Computed values

compound	space group	case	method	remark	result
amorphous indium-zinc oxide (1:1 In:Zn)	-	Zn atom (bonded to 4 O; 3.54 Å from the defect) at an O vacancy (charge 0; the missing O was bonded to 2 In and 1 Zn; nearest metals In at 1.7 Å, Zn at 1.7 Å, In at 1.8 Å, Zn at 3.4 Å and Zn at 3.5 Å)	HSE06 on r2SCAN geometries	such values missed their lab check; a learned potential made the glass	quadrupole coupling C_Q of ⁶⁷Zn 22.8 MHz
gas-phase reaction InH2(OEt) → InH2(OH) + C2H4	-	-	PBE0-D3(BJ)	not checked against measurements	reaction enthalpy at 298 K 64.8 kJ/mol; reaction entropy at 298 K and 1 bar 144 J/(mol K)
gas-phase reaction GaH2(OSiMe3) → GaH + SiMe3(OH)	-	-	ωB97M(2)//PBE0-D3(BJ)	not checked against measurements	activation enthalpy at 298 K (one step) 243.3 kJ/mol
non-crystalline In–Ga–Zn oxide with [In]:[Ga]:[Zn] = 1:2:1	-	O atom (of a hydroxyl; neighbours Ga at 1.85 Å (which has 4 O), In at 2.11 Å (6 O); H at 1.003 Å; 1.0 Å from the defect) at interstitial H (charge +1; as a hydroxyl; nearest metals Ga at 2.5 Å, Ga at 2.5 Å, In at 2.6 Å, Ga at 2.9 Å and Ga at 3.3 Å), spectral broadening 1 eV, measured ZnO peak used as the energy calibration standard	r2SCAN with half a core hole	such values missed their lab check; a learned potential made the glass	onset of the O K-edge absorption (where the cross-section reaches 0.25 Mb) 533.51 eV; centroid of the O K-edge absorption (over 528 to 548 eV) 540.69 eV; peak energy of the O K-edge absorption (1st of 2 peaks) 534.8 eV; peak energy of the O K-edge absorption (2nd of 2 peaks) 540.9 eV
cubic CoSi	P2$_{1}$3, No. 198	O interstitial defect	RPBE	not checked against measurements; it's magnetic in only some functionals	formation energy relative to that of O's most stable site (extreme Co-rich limit, where a native defect costs no energy) 0.89 eV; formation energy relative to that of O's most stable site (extreme Si-rich limit, where a native defect costs no energy) 1.61 eV; formation energy relative to that of O's most stable site (chemical potentials midway between their two extremes) 0.75 eV
conversion of the ring species cyclo[CCCH$_{2}$CH$_{2}$CCCH$_{2}$CH$_{2}$]* to cyclo[CCCH$_{2}$CH$_{2}$CCCH$_{2}$CH]* with release of H* onto Ir(211)	-	-	harmonic transition-state theory on r2SCAN+rVV10//rev-vdW-DF2	the same calculation in rev-vdW-DF2 missed its lab check on barriers	log10 of the forward rate constant in s⁻¹ (200 °C) 8.2; log10 of the forward rate constant in s⁻¹ (300 °C) 9.1; log10 of the forward rate constant in s⁻¹ (400 °C) 9.7; log10 of the backward rate constant in s⁻¹ (300 °C, per site at unit coverages) 3.2
Te-substituted InAs (F-43m, 3.7% Te occupancy on the As site, 6.6×10²⁰ cm⁻³)	-	ordered array of neutral impurities with -43m local symmetry, at the pure host's r2SCAN+rVV10 lattice parameters	DFT (r2SCAN)	not checked against measurements	mean nearest-neighbor distance of Te 2.868 Å; displacement of Te from the lattice site 0.00 Å; mean nearest-neighbor distance of the replaced atom in the undoped host 2.634 Å
gas-phase dissociative electron attachment e⁻ + InCl3(NHMe2) → InCl3⁻ + HNMe2	-	-	PBE0-D3(BJ)//ωB97X-D3(BJ)	not checked against measurements	thermochemical threshold energy at 0 K -0.97 eV
BH$_{2}$OH* on Mo(111)	-	-	r2SCAN+rVV10//rev-vdW-DF2	the same calculation in rev-vdW-DF2 missed its lab check	adsorption energy (negative if bound) -2.19 eV; formation energy (against BH3(g), H2O(g) and H2(g)) -3.60 eV
amorphous SiO$_{2}$ surface carrying 4.1 × 10¹⁴ OH/cm²	-	band of the O-H stretch of hydrogen-bonded OH bonded to Si (the 3rd highest in wavenumber of 3 such; one mode per cell) at the reacting site before the step O-H* + O-Hf(C5H5)(NMe2)2* → (O)2Hf(C5H5)(NMe2)* + HNMe2 (earlier: HfCp(NMe2)3 binds at O-H and loses NMe2 as HNMe2), in-plane cell area of 1.5 nm²	r2SCAN+rVV10	one small patch, and a learned potential made the glass	mean length of the stretching bonds 0.999 Å; Cartesian force constant between the bond's two atoms (along the bond) 32.9 eV/Å²; share of the named motion in the band 75 %; hydrogen-bond length from H to N 1.76 Å
hexagonal MoP	P-6m2, No. 187	structure type WC, tensile axis ∥ [2-1-10], other σ$_{ij}$ = 0	DFT-PBEsol	-	true tensile stress (at 1% tensile strain) 2.83 GPa; true tensile stress (at 2.5% tensile strain) 6.73 GPa; true tensile stress (at 5% tensile strain) 12.3 GPa; true tensile stress (at 7.5% tensile strain) 16.8 GPa; true tensile stress (at 10% tensile strain) 20.2 GPa; true tensile stress (at 12.5% tensile strain) 22.4 GPa
t-ZrO$_{2}$	-	substitutional Cd impurity at the Zr site	DD-RSH-CAM	-	transition level above valence band (0/-2) 2.15 eV; transition level below conduction band (0/-2) 4.52 eV